Relaxed structures from a DFT study of CH4 adsorbed on bare α-Al2O3(1-102)

They can include metastable forms and reference structures, such as a clean host or a free molecule. Learned potentials proposed many of the starting structures, and made any amorphous part.

A slab (Al60CH4O90), relaxed in r2SCAN+rVV10 with the first 50 atoms held:
155
Lattice="10.7983 0 0 0.6738 11.2722 0 0 0 26" pbc="T T F"
O 1.942 0.214 5
O 6.597 0.615 5
O 8.556 2.468 5
O 2.412 2.869 5
O 4.371 4.723 5
O 9.026 5.123 5
O 10.985 6.977 5
O 4.841 7.378 5
O 6.8 9.231 5
O 0.657 9.632 5
Al 8.32 0.701 5.405
Al 1.066 1.7 5.405
Al 4.136 2.955 5.405
Al 7.68 3.955 5.405
Al 10.749 5.21 5.405
Al 3.495 6.209 5.405
Al 6.565 7.464 5.405
Al 10.109 8.464 5.405
Al 2.38 9.719 5.405
Al 5.924 10.718 5.405
O 10.227 0.906 5.92
O 4.373 1.151 5.92
O 6.042 3.16 5.92
O 10.987 3.405 5.92
O 1.858 5.415 5.92
O 6.802 5.66 5.92
O 8.472 7.669 5.92
O 2.618 7.914 5.92
O 4.287 9.924 5.92
O 9.231 10.169 5.92
Al 2.884 0.315 6.686
Al 6.163 1.457 6.686
Al 9.498 2.569 6.686
Al 1.978 3.712 6.686
Al 5.314 4.824 6.686
Al 8.592 5.966 6.686
Al 1.129 7.078 6.686
Al 4.408 8.221 6.686
Al 7.743 9.333 6.686
Al 11.021 10.475 6.686
O 7.975 1.323 7.135
O 1.775 1.754 7.135
O 3.791 3.577 7.135
O 8.389 4.008 7.135
O 10.404 5.831 7.135
O 4.204 6.263 7.135
O 6.22 8.086 7.135
O 10.818 8.517 7.135
O 2.035 10.34 7.135
O 6.633 10.772 7.135
O 5.487 1.725 8.412
O 10.094 2.151 8.412
O 1.302 3.979 8.412
O 5.91 4.406 8.412
O 7.915 6.234 8.412
O 1.725 6.661 8.412
O 3.731 8.489 8.412
O 8.339 8.915 8.412
O 10.345 10.742 8.412
O 4.153 11.169 8.412
Al 8.594 0.925 8.803
Al 1.105 2.051 8.804
Al 4.408 3.181 8.803
Al 7.719 4.307 8.803
Al 11.022 5.436 8.803
Al 3.534 6.561 8.804
Al 6.837 7.691 8.804
Al 10.149 8.817 8.805
Al 2.652 9.945 8.805
Al 5.963 11.069 8.804
O 7.096 0.095 9.497
O 1.233 0.345 9.499
O 2.911 2.349 9.497
O 7.848 2.6 9.497
O 9.525 4.605 9.497
O 3.663 4.854 9.498
O 5.34 6.859 9.497
O 10.277 7.109 9.497
O 1.156 9.114 9.501
O 6.092 9.363 9.498
Al 3.04 0.642 10.191
Al 6.352 1.768 10.189
Al 9.654 2.897 10.19
Al 2.167 4.021 10.191
Al 5.47 5.152 10.19
Al 8.781 6.277 10.19
Al 1.285 7.406 10.191
Al 4.595 8.532 10.191
Al 7.9 9.66 10.191
Al 11.211 10.785 10.2
O 4.85 0.543 10.582
O 9.458 0.971 10.582
O 0.665 2.798 10.583
O 5.274 3.224 10.582
O 7.279 5.053 10.582
O 1.089 5.478 10.582
O 3.094 7.306 10.583
O 7.702 7.733 10.582
O 9.709 9.562 10.584
O 3.514 9.988 10.585
O 2.37 0.942 11.859
O 6.971 1.371 11.859
O 8.983 3.196 11.859
O 2.785 3.625 11.86
O 4.8 5.449 11.86
O 9.398 5.881 11.859
O 0.616 7.704 11.86
O 5.215 8.134 11.859
O 7.229 9.958 11.86
O 1.02 10.397 11.876
Al 5.446 0.123 12.305
Al 8.785 1.232 12.306
Al 1.257 2.376 12.308
Al 4.596 3.492 12.306
Al 7.874 4.635 12.307
Al 0.412 5.745 12.307
Al 3.689 6.889 12.307
Al 7.027 7.999 12.308
Al 10.311 9.152 12.314
Al 2.829 10.256 12.312
O 10.568 1.547 13.076
O 4.719 1.789 13.072
O 6.386 3.799 13.072
O 0.534 4.043 13.073
O 2.203 6.051 13.073
O 7.147 6.297 13.074
O 8.817 8.307 13.075
O 2.962 8.552 13.074
O 4.634 10.562 13.07
O 9.57 10.805 13.076
Al 3.084 0.993 13.583
Al 6.621 1.995 13.583
Al 9.695 3.25 13.582
Al 2.439 4.246 13.587
Al 5.508 5.504 13.588
Al 9.054 6.504 13.587
Al 1.325 7.754 13.587
Al 4.867 8.759 13.585
Al 7.937 10.011 13.587
Al 0.673 11.017 13.646
O 6.39 0.227 13.996
O 8.343 2.083 13.993
O 2.204 2.478 13.996
O 4.162 4.334 13.994
O 8.818 4.735 13.994
O 10.777 6.585 13.994
O 4.633 6.99 13.994
O 6.59 8.843 13.994
O 11.249 9.235 14
O 2.417 11.094 13.992
H 9.407 0.594 15.425
H 0.328 0.152 15.908
C 10.078 0.232 16.213
H 10.416 10.535 16.573
H 10.034 0.972 17.011

A slab (Al60CH4O90), relaxed in r2SCAN+rVV10 with the first 50 atoms held:
155
Lattice="10.7983 0 0 0.6738 11.2722 0 0 0 26" pbc="T T F"
O 1.942 0.214 5
O 6.597 0.615 5
O 8.556 2.468 5
O 2.412 2.869 5
O 4.371 4.723 5
O 9.026 5.123 5
O 10.985 6.977 5
O 4.841 7.378 5
O 6.8 9.231 5
O 0.657 9.632 5
Al 8.32 0.701 5.405
Al 1.066 1.7 5.405
Al 4.136 2.955 5.405
Al 7.68 3.955 5.405
Al 10.749 5.21 5.405
Al 3.495 6.209 5.405
Al 6.565 7.464 5.405
Al 10.109 8.464 5.405
Al 2.38 9.719 5.405
Al 5.924 10.718 5.405
O 10.227 0.906 5.92
O 4.373 1.151 5.92
O 6.042 3.16 5.92
O 10.987 3.405 5.92
O 1.858 5.415 5.92
O 6.802 5.66 5.92
O 8.472 7.669 5.92
O 2.618 7.914 5.92
O 4.287 9.924 5.92
O 9.231 10.169 5.92
Al 2.884 0.315 6.686
Al 6.163 1.457 6.686
Al 9.498 2.569 6.686
Al 1.978 3.712 6.686
Al 5.314 4.824 6.686
Al 8.592 5.966 6.686
Al 1.129 7.078 6.686
Al 4.408 8.221 6.686
Al 7.743 9.333 6.686
Al 11.021 10.475 6.686
O 7.975 1.323 7.135
O 1.775 1.754 7.135
O 3.791 3.577 7.135
O 8.389 4.008 7.135
O 10.404 5.831 7.135
O 4.204 6.263 7.135
O 6.22 8.086 7.135
O 10.818 8.517 7.135
O 2.035 10.34 7.135
O 6.633 10.772 7.135
O 5.486 1.725 8.412
O 10.094 2.151 8.412
O 1.302 3.979 8.412
O 5.91 4.406 8.412
O 7.915 6.234 8.412
O 1.725 6.661 8.412
O 3.731 8.489 8.412
O 8.339 8.915 8.412
O 10.345 10.742 8.412
O 4.153 11.169 8.412
Al 8.594 0.925 8.803
Al 1.105 2.051 8.804
Al 4.408 3.181 8.803
Al 7.719 4.307 8.804
Al 11.022 5.436 8.803
Al 3.534 6.561 8.804
Al 6.837 7.691 8.804
Al 10.149 8.817 8.805
Al 2.652 9.945 8.805
Al 5.963 11.07 8.804
O 7.096 0.095 9.497
O 1.233 0.345 9.5
O 2.912 2.349 9.497
O 7.848 2.6 9.497
O 9.525 4.605 9.497
O 3.663 4.854 9.498
O 5.341 6.859 9.497
O 10.277 7.109 9.497
O 1.156 9.114 9.501
O 6.092 9.363 9.498
Al 3.04 0.642 10.192
Al 6.352 1.767 10.19
Al 9.653 2.898 10.19
Al 2.167 4.021 10.191
Al 5.47 5.152 10.19
Al 8.781 6.278 10.19
Al 1.285 7.406 10.191
Al 4.595 8.533 10.191
Al 7.9 9.661 10.191
Al 11.21 10.785 10.2
O 4.85 0.543 10.582
O 9.457 0.97 10.582
O 0.665 2.798 10.582
O 5.274 3.224 10.582
O 7.278 5.053 10.582
O 1.089 5.478 10.582
O 3.094 7.306 10.583
O 7.703 7.733 10.583
O 9.709 9.562 10.586
O 3.514 9.988 10.585
O 2.37 0.942 11.86
O 6.971 1.37 11.859
O 8.982 3.197 11.858
O 2.785 3.625 11.86
O 4.8 5.449 11.86
O 9.398 5.881 11.859
O 0.616 7.703 11.86
O 5.215 8.135 11.859
O 7.229 9.958 11.861
O 1.02 10.396 11.876
Al 5.445 0.123 12.306
Al 8.785 1.233 12.307
Al 1.257 2.376 12.307
Al 4.596 3.492 12.306
Al 7.873 4.636 12.307
Al 0.412 5.745 12.306
Al 3.69 6.889 12.307
Al 7.027 8 12.308
Al 10.311 9.151 12.315
Al 2.829 10.257 12.313
O 10.568 1.547 13.07
O 4.718 1.789 13.072
O 6.385 3.799 13.073
O 0.534 4.043 13.073
O 2.203 6.051 13.072
O 7.147 6.297 13.074
O 8.817 8.307 13.075
O 2.963 8.551 13.073
O 4.634 10.562 13.071
O 9.573 10.806 13.083
Al 3.082 0.992 13.585
Al 6.621 1.995 13.583
Al 9.695 3.251 13.581
Al 2.439 4.247 13.587
Al 5.508 5.504 13.588
Al 9.054 6.504 13.587
Al 1.327 7.752 13.585
Al 4.867 8.759 13.585
Al 7.937 10.011 13.589
Al 0.675 11.018 13.644
O 6.39 0.228 13.997
O 8.344 2.084 13.993
O 2.203 2.478 13.998
O 4.162 4.334 13.995
O 8.818 4.736 13.993
O 10.777 6.584 13.994
O 4.633 6.99 13.994
O 6.591 8.844 13.995
O 11.251 9.233 14
O 2.416 11.094 13.992
H 9.537 0.727 15.459
H 0.342 1.159 16.141
H 11.337 10.713 16.095
C 10.303 0.465 16.199
H 9.818 0.55 17.171

A slab (Al60CH4O90), relaxed in r2SCAN+rVV10 with the first 50 atoms held:
155
Lattice="10.7983 0 0 0.6738 11.2722 0 0 0 26" pbc="T T F"
O 1.942 0.214 5
O 6.597 0.615 5
O 8.556 2.468 5
O 2.412 2.869 5
O 4.371 4.723 5
O 9.026 5.123 5
O 10.985 6.977 5
O 4.841 7.378 5
O 6.8 9.231 5
O 0.657 9.632 5
Al 8.32 0.701 5.405
Al 1.066 1.7 5.405
Al 4.136 2.955 5.405
Al 7.68 3.955 5.405
Al 10.749 5.21 5.405
Al 3.495 6.209 5.405
Al 6.565 7.464 5.405
Al 10.109 8.464 5.405
Al 2.38 9.719 5.405
Al 5.924 10.718 5.405
O 10.227 0.906 5.92
O 4.373 1.151 5.92
O 6.042 3.16 5.92
O 10.987 3.405 5.92
O 1.858 5.415 5.92
O 6.802 5.66 5.92
O 8.472 7.669 5.92
O 2.618 7.914 5.92
O 4.287 9.924 5.92
O 9.231 10.169 5.92
Al 2.884 0.315 6.686
Al 6.163 1.457 6.686
Al 9.498 2.569 6.686
Al 1.978 3.712 6.686
Al 5.314 4.824 6.686
Al 8.592 5.966 6.686
Al 1.129 7.078 6.686
Al 4.408 8.221 6.686
Al 7.743 9.333 6.686
Al 11.021 10.475 6.686
O 7.975 1.323 7.135
O 1.775 1.754 7.135
O 3.791 3.577 7.135
O 8.389 4.008 7.135
O 10.404 5.831 7.135
O 4.204 6.263 7.135
O 6.22 8.086 7.135
O 10.818 8.517 7.135
O 2.035 10.34 7.135
O 6.633 10.772 7.135
O 5.486 1.725 8.412
O 10.095 2.151 8.412
O 1.302 3.979 8.412
O 5.91 4.406 8.412
O 7.915 6.234 8.412
O 1.725 6.66 8.412
O 3.731 8.489 8.412
O 8.338 8.915 8.412
O 10.345 10.743 8.412
O 4.153 11.169 8.412
Al 8.593 0.927 8.804
Al 1.106 2.051 8.805
Al 4.408 3.181 8.804
Al 7.718 4.306 8.804
Al 11.022 5.436 8.804
Al 3.534 6.561 8.804
Al 6.837 7.69 8.804
Al 10.148 8.816 8.803
Al 2.654 9.946 8.805
Al 5.961 11.07 8.803
O 7.096 0.096 9.496
O 1.235 0.346 9.501
O 2.912 2.349 9.499
O 7.848 2.6 9.497
O 9.525 4.604 9.497
O 3.663 4.854 9.498
O 5.34 6.859 9.498
O 10.277 7.109 9.497
O 1.156 9.114 9.497
O 6.092 9.363 9.497
Al 3.04 0.644 10.199
Al 6.352 1.768 10.189
Al 9.656 2.897 10.191
Al 2.166 4.021 10.192
Al 5.468 5.151 10.191
Al 8.78 6.277 10.19
Al 1.285 7.407 10.19
Al 4.595 8.532 10.191
Al 7.897 9.661 10.19
Al 11.21 10.786 10.191
O 4.85 0.543 10.582
O 9.458 0.97 10.582
O 0.667 2.796 10.585
O 5.274 3.224 10.582
O 7.278 5.053 10.583
O 1.088 5.479 10.582
O 3.094 7.307 10.583
O 7.701 7.733 10.582
O 9.707 9.561 10.582
O 3.518 9.989 10.585
O 2.38 0.937 11.875
O 6.971 1.372 11.858
O 8.983 3.196 11.858
O 2.786 3.627 11.859
O 4.798 5.45 11.861
O 9.397 5.883 11.859
O 0.614 7.704 11.859
O 5.213 8.135 11.861
O 7.225 9.959 11.859
O 1.028 10.39 11.859
Al 5.439 0.127 12.307
Al 8.781 1.238 12.306
Al 1.268 2.372 12.312
Al 4.595 3.487 12.307
Al 7.874 4.635 12.307
Al 0.411 5.746 12.307
Al 3.688 6.89 12.308
Al 7.024 7.999 12.307
Al 10.303 9.142 12.305
Al 2.844 10.266 12.314
O 10.569 1.544 13.072
O 4.721 1.789 13.07
O 6.385 3.8 13.073
O 0.531 4.046 13.071
O 2.201 6.054 13.073
O 7.145 6.298 13.074
O 8.813 8.307 13.071
O 2.961 8.554 13.075
O 4.631 10.559 13.082
O 9.574 10.807 13.071
Al 3.089 0.992 13.643
Al 6.624 1.997 13.582
Al 9.695 3.25 13.585
Al 2.436 4.25 13.585
Al 5.507 5.502 13.587
Al 9.052 6.503 13.588
Al 1.323 7.76 13.587
Al 4.867 8.756 13.588
Al 7.939 10.011 13.583
Al 0.677 11.011 13.584
O 6.392 0.227 13.993
O 8.346 2.082 13.993
O 2.195 2.486 13.992
O 4.16 4.332 13.998
O 8.817 4.736 13.993
O 10.775 6.591 13.994
O 4.632 6.989 13.995
O 6.591 8.845 13.997
O 11.241 9.243 13.993
O 2.395 11.096 13.999
H 4.596 0.481 15.465
H 2.901 0.72 16.094
C 3.956 0.972 16.209
H 4.084 2.053 16.166
H 4.284 0.596 17.177

A slab (Al60CH4O90), relaxed in r2SCAN+rVV10 with the first 50 atoms held:
155
Lattice="10.7983 0 0 0.6738 11.2722 0 0 0 26" pbc="T T F"
O 1.942 0.214 5
O 6.597 0.615 5
O 8.556 2.468 5
O 2.412 2.869 5
O 4.371 4.723 5
O 9.026 5.123 5
O 10.985 6.977 5
O 4.841 7.378 5
O 6.8 9.231 5
O 0.657 9.632 5
Al 8.32 0.701 5.405
Al 1.066 1.7 5.405
Al 4.136 2.955 5.405
Al 7.68 3.955 5.405
Al 10.749 5.21 5.405
Al 3.495 6.209 5.405
Al 6.565 7.464 5.405
Al 10.109 8.464 5.405
Al 2.38 9.719 5.405
Al 5.924 10.718 5.405
O 10.227 0.906 5.92
O 4.373 1.151 5.92
O 6.042 3.16 5.92
O 10.987 3.405 5.92
O 1.858 5.415 5.92
O 6.802 5.66 5.92
O 8.472 7.669 5.92
O 2.618 7.914 5.92
O 4.287 9.924 5.92
O 9.231 10.169 5.92
Al 2.884 0.315 6.686
Al 6.163 1.457 6.686
Al 9.498 2.569 6.686
Al 1.978 3.712 6.686
Al 5.314 4.824 6.686
Al 8.592 5.966 6.686
Al 1.129 7.078 6.686
Al 4.408 8.221 6.686
Al 7.743 9.333 6.686
Al 11.021 10.475 6.686
O 7.975 1.323 7.135
O 1.775 1.754 7.135
O 3.791 3.577 7.135
O 8.389 4.008 7.135
O 10.404 5.831 7.135
O 4.204 6.263 7.135
O 6.22 8.086 7.135
O 10.818 8.517 7.135
O 2.035 10.34 7.135
O 6.633 10.772 7.135
O 5.486 1.725 8.412
O 10.094 2.151 8.412
O 1.302 3.979 8.412
O 5.91 4.406 8.412
O 7.915 6.234 8.412
O 1.725 6.661 8.412
O 3.731 8.489 8.412
O 8.339 8.915 8.412
O 10.345 10.742 8.412
O 4.153 11.169 8.412
Al 8.594 0.926 8.803
Al 1.105 2.051 8.804
Al 4.408 3.181 8.804
Al 7.719 4.307 8.804
Al 11.022 5.436 8.803
Al 3.534 6.561 8.804
Al 6.837 7.691 8.804
Al 10.149 8.817 8.805
Al 2.652 9.945 8.805
Al 5.963 11.07 8.804
O 7.096 0.095 9.497
O 1.233 0.345 9.5
O 2.912 2.349 9.497
O 7.848 2.6 9.497
O 9.525 4.605 9.497
O 3.663 4.854 9.498
O 5.341 6.859 9.497
O 10.277 7.109 9.497
O 1.156 9.114 9.501
O 6.092 9.363 9.498
Al 3.04 0.642 10.192
Al 6.352 1.767 10.19
Al 9.653 2.898 10.19
Al 2.167 4.021 10.191
Al 5.47 5.152 10.19
Al 8.781 6.278 10.19
Al 1.285 7.406 10.191
Al 4.595 8.533 10.191
Al 7.9 9.661 10.191
Al 11.21 10.785 10.199
O 4.85 0.543 10.583
O 9.457 0.97 10.582
O 0.665 2.798 10.582
O 5.274 3.224 10.582
O 7.279 5.053 10.582
O 1.089 5.478 10.582
O 3.094 7.306 10.583
O 7.703 7.733 10.583
O 9.709 9.562 10.586
O 3.514 9.988 10.585
O 2.37 0.942 11.86
O 6.971 1.371 11.859
O 8.983 3.197 11.858
O 2.785 3.625 11.86
O 4.8 5.449 11.86
O 9.398 5.881 11.859
O 0.616 7.704 11.86
O 5.215 8.135 11.859
O 7.229 9.959 11.861
O 1.02 10.396 11.876
Al 5.445 0.123 12.306
Al 8.785 1.233 12.307
Al 1.258 2.376 12.307
Al 4.596 3.492 12.306
Al 7.873 4.635 12.307
Al 0.412 5.745 12.306
Al 3.69 6.889 12.307
Al 7.027 8 12.308
Al 10.311 9.151 12.315
Al 2.83 10.257 12.313
O 10.568 1.547 13.07
O 4.718 1.789 13.073
O 6.386 3.799 13.073
O 0.534 4.043 13.073
O 2.203 6.051 13.072
O 7.147 6.298 13.074
O 8.817 8.307 13.075
O 2.963 8.551 13.073
O 4.634 10.562 13.071
O 9.573 10.806 13.083
Al 3.082 0.992 13.585
Al 6.621 1.995 13.584
Al 9.695 3.251 13.582
Al 2.439 4.247 13.587
Al 5.508 5.504 13.588
Al 9.054 6.504 13.587
Al 1.327 7.752 13.586
Al 4.868 8.759 13.585
Al 7.937 10.011 13.589
Al 0.675 11.018 13.642
O 6.389 0.228 13.996
O 8.344 2.084 13.993
O 2.203 2.478 13.998
O 4.162 4.334 13.995
O 8.818 4.736 13.993
O 10.777 6.585 13.994
O 4.633 6.99 13.994
O 6.591 8.844 13.995
O 11.251 9.234 14
O 2.415 11.094 13.993
H 9.538 0.73 15.47
H 11.342 10.715 16.098
C 10.304 0.465 16.21
H 0.34 1.162 16.158
H 9.818 0.539 17.182
